Computed values

* orthorhombic antipolar Hf<sub>0.25</sub>Zr<sub>0.75</sub>O<sub>2</sub> (space group No. 61, Pbca) containing uncompensated oxygen vacancies on 6.25% of the O sublattice, stress-free, one quasi-random Zr24Hf8O60 cell: GGA-PBEsol (remark: not checked against measurements) smallest of the three pseudocubic lattice parameters 5.018 Å, second-longest pseudocubic lattice parameter 5.019 Å, longest pseudocubic axis 5.240 Å
* antipolar orthorhombic (Pbca) Hf0.5Zr0.5O2 with Gd on 6.25% of the cation sites and compensating vacancies on 1.56% of the O sites, clamped to the polar phase's (111) plane at -1% biaxial strain, in its own lowest orientation, one quasi-random Hf15Zr15Gd2O63 cell: DFT-LDA (remark: not checked against measurements) smallest of the three pseudocubic lattice parameters 4.972 Å, second-longest pseudocubic lattice parameter 5.029 Å, longest pseudocubic axis 5.189 Å
* HfO<sub>2</sub> in the monoclinic P21/c structure, cation sublattice 6.25% occupied by W and 3.12% vacant to compensate the dopant charge, stress-free, one quasi-random Hf29W2O64 cell: r2SCAN+rVV10 (remark: not checked against measurements) smallest of the three pseudocubic lattice parameters 5.078 Å, second-longest pseudocubic lattice parameter 5.177 Å, longest pseudocubic axis 5.227 Å
* Cr-doped m-HfO<sub>2</sub> (P21/c), 6.25 cat% Cr, with 1.56% compensating O vacancies, stress-free, one quasi-random Hf30Cr2O63 cell: r²SCAN (remark: not checked against measurements) smallest of the three pseudocubic lattice parameters 5.110 Å, second-longest pseudocubic lattice parameter 5.151 Å, longest pseudocubic axis 5.303 Å
* tetragonal P42/nmc HfO<sub>2</sub> with Gd substituting 6.25% of the cation sites and charge-compensating vacancies on 1.56% of the O sites, clamped to the polar phase's (001) plane at -1% biaxial strain, in its own lowest orientation, one quasi-random Hf30Gd2O63 cell: r²SCAN (remark: not checked against measurements; the tetragonal cell is distorted, and is tetragonal only on average) smallest of the three pseudocubic lattice parameters 4.999 Å, second-longest pseudocubic lattice parameter 5.141 Å, longest pseudocubic axis 5.214 Å
* antipolar orthorhombic (Pbca) Hf0.5Zr0.5O2 with Mg on 3.12% of the cation sites and compensating vacancies on 1.56% of the O sites, clamped to the polar phase's (111) plane at 0% biaxial strain, in its own lowest orientation, one quasi-random Zr16Hf15MgO63 cell: GGA-PBEsol (remark: not checked against measurements) smallest of the three pseudocubic lattice parameters 5.018 Å, second-longest pseudocubic lattice parameter 5.068 Å, longest pseudocubic axis 5.238 Å
* Pca2₁ Hf<sub>0.5</sub>Zr<sub>0.5</sub>O<sub>2</sub> with 6.25% Y on cation sites, compensated by vacancies on 1.56% of O sites, clamped to the polar phase's (111) plane at -3% biaxial strain, in its own lowest orientation, one quasi-random Hf15Zr15Y2O63 cell: r2SCAN+rVV10 (remark: not checked against measurements) smallest of the three pseudocubic lattice parameters 5.019 Å, second-longest pseudocubic lattice parameter 5.051 Å, longest pseudocubic axis 5.188 Å
* Ce-doped polar orthorhombic Hf<sub>0.5</sub>Zr<sub>0.5</sub>O<sub>2</sub> (Pca2₁) with Ce on 6.25% of cation sites, clamped to the polar phase's (111) plane at +2% biaxial strain, in its own lowest orientation, one quasi-random Hf15Zr15Ce2O64 cell: r2SCAN+rVV10 (remark: not checked against measurements) smallest of the three pseudocubic lattice parameters 5.113 Å, second-longest pseudocubic lattice parameter 5.126 Å, longest pseudocubic axis 5.315 Å